DFT results

According to r2SCAN+U, Sr₃Fe₂O₄Cl₂ in I4/mmm has a computed least direct gap slope with log volume of 0.10 eV, a log moment slope with log volume of 0.05 and a hydrostatic bulk modulus of 66.3 GPa. According to r2SCAN+U, CuMg₂Ta₂O₈ in C2/c has a volume of 11.1 Å³ per atom. According to r2SCAN+U, NaVO(PO4) in P21/c has an electrons per atom (filled shells, V 3d) of 2.9, a band centre from the valence band top (filled shells, V 3d) of -3.45 eV, an electrons per atom (filled shells, P 3p) of 1.0, a band centre from the valence band top (filled shells, P 3p) of -6.25 eV, an electrons per atom (filled shells, O 2p) of 5.0 and a band centre from the valence band top (filled shells, O 2p) of -3.86 eV. At the HSE06 level, CsGeNbS₅ in P-1 shows a computed least direct gap of 1.64 eV and a computed band gap with spin-orbit coupling of 1.63 eV. According to r2SCAN shifted to the HSE06 gap, MgTeO₄ in Pbcn has a refractive index at long wavelengths of 1.86, an electronic permittivity of 3.45, a refractive index at 589 nm of 1.89, a birefringence at long wavelengths of 0.082, a birefringence at 589 nm of 0.085 and a Abbe number of 37. At the r2SCAN level, LiCm(CN₂)₂ in P2₁/m shows an electron effective mass of 7.60 electron masses. According to r2SCAN, HfZrTiAl in I-4m2 has a mean Bader charge (Hf) of 0.13 e, a mean Bader charge (Zr) of 0.41 e, a mean Bader charge (Ti) of 0.54 e and a mean Bader charge (Al) of -1.08 e. At the r2SCAN level, Hf₃CuZn₃ in Imm2 shows a mean Bader charge (Hf) of 1.19 e, a mean Bader charge (Cu) of -0.92 e and a mean Bader charge (Zn) of -0.88 e. At the r2SCAN level, TiCoPtIn in F-43m shows an absorption of a small sphere in water (400 to 700 nm) of 9.3 μm²/μm³ and an absorption of a small sphere in water (700 to 1350 nm) of 2.9 μm²/μm³. At the HSE06 level, C₈H₁₁N₇O₅ in P-1 shows a computed least direct gap of 3.45 eV and a computed band gap with spin-orbit coupling of 3.43 eV. According to r2SCAN, LaPdIn in Pnma has an interband ε2 (3 eV) of 11 and an interband ε2 (5 eV) of 7.1. At the HSE06 level, LaSc₃Te₆ in P2₁/m shows a computed least direct gap of 0.49 eV, a computed band gap with spin-orbit coupling of 0.32 eV and a computed least direct gap with spin-orbit coupling of 0.34 eV. According to r2SCAN+rVV10, BaLa₂S₄ in Pnma has a volume of 27.7 Å³ per atom. According to r2SCAN, the 99Ru Mössbauer spectrum of ScHf3Ru4 in Pmmm has a mean isomer shift against Ru metal of -0.10 mm/s. According to r2SCAN+rVV10, BaTm₂S₄ in Pnma has an electrons per atom (filled shells, Ba 5p) of 6.0, a band centre from the valence band top (filled shells, Ba 5p) of -11.92 eV, an electrons per atom (filled shells, Tm 5d) of 1.8, an electrons per atom (filled shells, S 3p) of 4.9 and a band centre from the valence band top (filled shells, S 3p) of -1.79 eV. According to r2SCAN+rVV10 shifted to the HSE06 gap, Cs2CeAg2S4 in C2/m has a refractive index at long wavelengths of 2.39, an electronic permittivity of 5.73, a refractive index at 589 nm of 2.89, a birefringence at long wavelengths of 0.315, a birefringence at 589 nm of 0.925 and an onset of direct absorption at 1 per μm of 1.74 eV. At the r2SCAN+U level, YAgNiF6 in P-31c shows a shear modulus of 14.1 GPa, a Young's modulus of 38.5 GPa, a Poisson ratio of 0.37, a density of 4.58 g/cm³, a hydrostatic bulk modulus of 37.7 GPa and a universal anisotropy index of 1.6. At the r2SCAN+rVV10 level, La4PTeS2 in P2/m shows a reflectance (450 nm) of 22 %, a reflectance (550 nm) of 15 %, a reflectance (633 nm) of 10 % and a reflectance (650 nm) of 13 %. At the r2SCAN level, La12Fe6Sn in Im-3 shows a states at Fermi level with spin-orbit coupling of 0.95 per eV per atom. At the r2SCAN level, NiPd₂Au in R-3m shows an interband ε2 (3 eV) of 11 and an interband ε2 (5 eV) of 4.7. At the r2SCAN level, Y3Rh2Ge2 in Pbcm shows a nearest neighbours (Rh–Ge) of 2.54 Å, a nearest neighbours (Y–Rh) of 2.88 Å and a nearest neighbours (Y–Ge) of 2.98 Å. At the r2SCAN+rVV10 level, (C₃H₆O)(Br₂) in C2/c shows a quadrupole coupling size (Br) of 738 MHz and a highest NQR line (Br) of 369 MHz. At the r2SCAN level, Hf₂ZrV₉ in R-3m shows an electrons per atom (filled shells, Hf 5d) of 3.1, a band centre from the Fermi level (filled shells, Hf 5d) of -1.28 eV, an electrons per atom (filled shells, Zr 4d) of 3.0, a band centre from the Fermi level (filled shells, Zr 4d) of -1.44 eV, an electrons per atom (filled shells, V 3d) of 4.0 and a band centre from the Fermi level (filled shells, V 3d) of -1.32 eV. At the r2SCAN shifted to the HSE06 gap level, Rb₂TeOF₄ in Cmcm shows an onset of direct absorption at 1 per μm of 6.65 eV, a computed onset above band gap of 0.08 eV, an onset of direct absorption at 10 per μm of 6.77 eV, a direct absorption at 589 nm of 0.00 per μm and an efficiency of an ideal solar cell 0.5 μm thick by direct absorption of 0.0 %.